Task: estimate the DFT (PBEsol) result for TaNbC2 in P-6m2.
Answer: lowest zone-center optical phonon frequency (negative if imaginary) 121.4 1/cm

Task: estimate the PET-OMat-S (machine-learned potential) result for Pb5S4Te in R-3m.
Answer: lowest zone-center optical phonon frequency (negative if imaginary) 19.09 1/cm

Q: What does SevenNet-0 (machine-learned potential) give for Sn<sub>2</sub>Ge<sub>3</sub>Se<sub>2</sub>Te<sub>3</sub> in Cm?
A: The lowest zone-center optical phonon frequency (negative if imaginary) is 24.33 1/cm.

Task: estimate the DFT (PBEsol) result for YTaO<sub>4</sub> in P2<sub>1</sub>.
Answer: lowest zone-center optical phonon frequency (negative if imaginary) 123.8 1/cm and ⟨ε<sub>∞</sub>⟩ 5.315

Q: What does DFT (PBEsol) give for Cd2HgSeTe2 in P3m1?
A: The lowest zone-center optical phonon frequency (negative if imaginary) is 22.27 1/cm.

Task: estimate the PET-OMAD-S (machine-learned potential) result for NbW<sub>3</sub>Ti<sub>2</sub>C<sub>6</sub> in C2/m.
Answer: lowest zone-center optical phonon frequency (negative if imaginary) -85.51 1/cm

Task: estimate the MACE-MPA-0 (machine-learned potential) result for VGaC2 in #186.
Answer: lowest zone-center optical phonon frequency (negative if imaginary) 77.79 1/cm

Q: What does SevenNet-0 (machine-learned potential) give for Hf<sub>3</sub>C<sub>2</sub>N in Immm?
A: The lowest zone-center optical phonon frequency (negative if imaginary) is 101.9 1/cm.

Task: estimate the DFT (PBEsol) result for Cs<sub>2</sub>TiCl<sub>3</sub>Br<sub>3</sub> in R3m.
Answer: lowest zone-center optical phonon frequency (negative if imaginary) 39.05 1/cm

Task: estimate the SevenNet-l3i5 (machine-learned potential) result for K<sub>2</sub>MgH<sub>2</sub>F<sub>2</sub> in I4/mmm.
Answer: lowest zone-center optical phonon frequency (negative if imaginary) 90.96 1/cm

Task: estimate the DFT (PBE) result for Fe2CoNi in I4/mmm.
Answer: lowest zone-center optical phonon frequency (negative if imaginary) 184.4 1/cm

Task: estimate the DFT (PBE) result for HfSiC<sub>2</sub> in P3m1.
Answer: lowest zone-center optical phonon frequency (negative if imaginary) 31.36 1/cm

Q: What does DFT (PBE) give for FeCo2Zn in P4/mmm?
A: The lowest zone-center optical phonon frequency (negative if imaginary) is 179.9 1/cm.

Task: estimate the DFT (PBE) result for Li<sub>3</sub>PSe<sub>4</sub> in I-42m.
Answer: lowest zone-center optical phonon frequency (negative if imaginary) 50.86 1/cm

Task: estimate the PET-OMat-S (machine-learned potential) result for Pb<sub>4</sub>S<sub>2</sub>SeTe in C2/m.
Answer: lowest zone-center optical phonon frequency (negative if imaginary) 12.25 1/cm

Q: What does DFT (PBEsol) give for Sr<sub>2</sub>HfZrN<sub>4</sub> in C2/m?
A: The lowest zone-center optical phonon frequency (negative if imaginary) is 80.27 1/cm.

Task: estimate the MACE-MPA-0 (machine-learned potential) result for Ti<sub>3</sub>Pt<sub>2</sub>NiGe<sub>3</sub> in I-4m2.
Answer: lowest zone-center optical phonon frequency (negative if imaginary) 81.18 1/cm

Task: estimate the PET-MAD-S 1.6 (machine-learned potential) result for HfSnS4 in Imma.
Answer: lowest zone-center optical phonon frequency (negative if imaginary) 49.63 1/cm

Task: estimate the DFT (PBEsol) result for NiIn2 in I4/mcm.
Answer: lowest zone-center optical phonon frequency (negative if imaginary) 88.90 1/cm

Q: What does DFT (PBEsol) give for YSc<sub>4</sub>N<sub>5</sub> in C2/m?
A: The lowest zone-center optical phonon frequency (negative if imaginary) is 182.1 1/cm.

Q: What does MACE-MPA-0 (machine-learned potential) give for MnFeNi in Pmmm?
A: The lowest zone-center optical phonon frequency (negative if imaginary) is 92.86 1/cm.

Q: What does DFT (PBE) give for NbMn in R-3m?
A: The lowest zone-center optical phonon frequency (negative if imaginary) is 146.9 1/cm.

Task: estimate the SevenNet-0 (machine-learned potential) result for Ag<sub>2</sub>NiSn in P4/nmm (remark: doubtful: it relaxed to a cell whose proportions differ from the given one's by over 8%).
Answer: lowest zone-center optical phonon frequency (negative if imaginary) 32.72 1/cm

Q: What does SevenNet-l3i5 (machine-learned potential) give for SrSc<sub>2</sub>HfGe<sub>2</sub> in I4mm?
A: The lowest zone-center optical phonon frequency (negative if imaginary) is 71.34 1/cm.